Computed values

When PbSbAsO₆ (P312, no. 149) (under biaxial strain of -2.4% in the (0001) plane) is calculated with HSE06, the computed band gap is 3.61 eV.